| Compound | Symmetry | System | Method | Remark | Result |
|---|---|---|---|---|---|
| monoclinic In4Ga2Se3S3 | Cm | - | LDA | - | me* 0.23 m₀ |
| orthorhombic HfTi2N3 (hafnium titanium nitride) | Immm | (001) facet, 4.6 Å film | PET-MAD-S 1.6 (machine-learned potential) | - | surface formation energy 3.21 J/m2 |
| monoclinic ordered W0.4Mo0.6(100) surface | C2/m | 19.4 Å film | PBE | - | surface formation energy 3.01 J/m2 |
| MgO | Fm-3m | neutral O vacancy, 32-atom cell, O-rich | AM05 | doubtful: it includes the strain energy of another functional's geometry | formation energy E_f 6.98 eV |